Calculated properties

formula; space group; system; functional; calculated width of the largest electronic gap close to EF [eV]; calculated highest occupied to lowest unoccupied eigenvalue gap [eV]
ordered LiTa0.5Nb0.5O3; R3; neutral Ta vacancy, 40-atom cell; DFT (LDA); 2.678; 0.000